First-principles data

rVV10 gives TiTaS3Se (P3m1) (fixed HfTaS3Se cell) a near-Fermi-level density of states (DOS, window half-width ≈ 0.2 eV) of 0.525 states/eV per atom.